crystal, space group, method, DOS(E_F) [states/eV per atom], VRH shear modulus G [GPa], VRH Young's modulus [GPa], stiffness matrix element C11 [GPa], stiffness matrix element C12 [GPa], stiffness matrix element C13 [GPa]
MoNbS2Se2, No. 156, PBE+D3(BJ), 0.498, 30.46, 77.29, 180.8, 50.59, 11.76